[r2SCAN + Landauer transport] Mg substituting for Al at the Σ3 (111)[1-10] symmetric tilt grain boundary in CsCl-type NiAl, 1.76 solute atoms per nm² (remark: this method missed its lab check on pure metals' clean boundaries; may not be converged): additional specific resistance due to the solute = 0.109 fΩ m², resistance–area product (RA) = 0.809 fΩ m², mean probability of electron backscattering at the interface = 46.6 %, area-normalised Landauer conductance, G/A = 0.5766 ×10¹⁵ S/m²
[LAK + Landauer transport] Zn at the Σ3 (112) coherent twin (symmetric tilt about [1-10]) in bcc W, taking the place of tungsten atoms, 1.36 solute atoms per square nanometre (remark: the same calculation in r2SCAN missed its lab check on pure metals' clean boundaries; the functionals differ widely on the added resistance; may not be converged): additional specific resistance due to the solute = 0.28 fΩ m², resistance–area product (RA) = 1.39 fΩ m², mean probability of electron backscattering at the interface = 50.4 %, area-normalised Landauer conductance, G/A = 0.3629 ×10¹⁵ S/m²
[r2SCAN + Landauer transport] Mg in fcc Ir (at the Σ3 (111)[1-10] coherent twin STGB), taking the place of iridium atoms, 1.3 solute atoms per square nanometre (remark: this method missed its lab check on pure metals' clean boundaries; may not be converged): additional specific resistance due to the solute = 0.114 fΩ m², resistance–area product (RA) = 0.212 fΩ m², mean probability of electron backscattering at the interface = 28.6 %, area-normalised Landauer conductance, G/A = 1.350 ×10¹⁵ S/m²